* distorted cubic TaN(100), bare, inhibitor layer of bis(dimethylamino)dimethylsilane (bound by SiMe2(NMe2)2 → SiC4H12N* + C2H6N*), 1.54 nm² supercell: RPBE//r2SCAN+rVV10 (remark: r2SCAN+rVV10 missed its lab check on layers' densities and losses; its electronic state is in doubt) saturation coverage, until sites run out or further molecules gain over 0.7 eV less than the first 0.6 molecules per nm²
* OH/H2O-terminated GaN(0001), with OH on 3/4 and H2O on 1/4 of the topmost Ga atoms, inhibitor layer of aniline (bound by aniline + OH* → C6H6N* + H2O), 1.05 nm² supercell: HSE06-D3(BJ)//r2SCAN+rVV10 (remark: r2SCAN+rVV10 missed its lab check on layers' densities and losses; sensitive to the site; some protons have moved; the slab has a lower form; this layer may not form) saturation coverage, until sites run out or further molecules gain over 0.5 eV less than the first 2.9 molecules per nm²